Computed values

MACE-MPA-0 (machine-learned potential) gives Ti substituting for Hf in HfOs2 in P63/mmc (1 in 12) a substitution energy of 0.53 eV.

r2SCAN+SOC predicts that Bi substituting for Sn (next to 4 Hf, 4 Ni and 2 Ti) in HfTiNi2Sn2 in Pmn21 (1 in 8) (remark: doubtful: it includes the strain energy of another functional's geometry) has a substitution energy of 1.08 eV.

PW91 gives substitutional boron on the silicon site in sinoite (disilicon dinitride oxide) (sublattice concentration 1/12) (remark: doubtful: it includes the strain energy of another functional's geometry) a substitution energy of 2.46 eV.

rev-vdW-DF2 gives Ga substituting for W in NbWS2Te2 in P-6m2 (1 in 4) (remark: doubtful) a substitution energy of 1.17 eV.

DFT-PBE gives substitutional bismuth on the titanium site (site 3 of 3) in Hf2Ti5N7 in P-1, triclinic (sublattice concentration 1/10) (remark: doubtful: it includes the strain energy of another functional's geometry) a substitution energy of 8.38 eV.

DFT (r2SCAN) gives substitutional platinum on the nickel site in MoNiP in P-62m, hexagonal (sublattice concentration 1/9) (remark: doubtful: it includes the strain energy of another functional's geometry) a substitution energy of 0.85 eV.

DFT (LDA) predicts that substitutional lead on the boron site (site 3 of 5) in GaB5P3As3 in P3m1, trigonal (sublattice concentration 1/15) (remark: doubtful: it includes the strain energy of another functional's geometry) has a substitution energy of 3.21 eV.

MACE-MPA-0 (machine-learned potential) predicts that Si substituting for Sc in ScAl2N3 in P63mc (1 in 6) has a substitution energy of 0.34 eV.

WC predicts that substitutional vanadium on the hafnium site in HfTiS4 in Cmmm, orthorhombic (sublattice concentration 1/4) (remark: doubtful: it includes the strain energy of another functional's geometry) has a substitution energy of 2.26 eV.

DFT (LDA) gives substitutional phosphorus on the antimony site in aluminum antimonide (sublattice concentration 1/16) (remark: doubtful: it includes the strain energy of another functional's geometry) a substitution energy of -0.58 eV.

DFT-PBE predicts that substitutional germanium on the aluminum site in ScAlCl6 in R-3, rhombohedral (sublattice concentration 1/4) has a substitution energy of 3.28 eV.

DFT-PBE gives substitutional antimony on the silicon site (site 1 of 5) in SnSi5Ge5C in Pm, monoclinic (sublattice concentration 1/10) (remark: doubtful: it includes the strain energy of another functional's geometry) a substitution energy of -0.35 eV.

DFT (LDA) gives substitutional bismuth on the silicon site (next to 2 C) in Si4CGe3 in Amm2, orthorhombic (sublattice concentration 1/16) (remark: doubtful: it includes the strain energy of another functional's geometry) a substitution energy of -0.43 eV.

SevenNet-0 (machine-learned potential) gives substitutional molybdenum on the tungsten site in ditungsten boride in I4/mcm, tetragonal (sublattice concentration 1/16) a substitution energy of -0.15 eV.

DFT (r2SCAN) gives Sn substituting for As (4-fold site) in YCuAs2 in P4/nmm (1 in 16) (remark: doubtful: it includes the strain energy of another functional's geometry) a substitution energy of 1.83 eV.

DFT-PBE predicts that substitutional oxygen on the nitrogen site in cubic scandium nitride (sublattice concentration 1/16) has a substitution energy of -3.17 eV.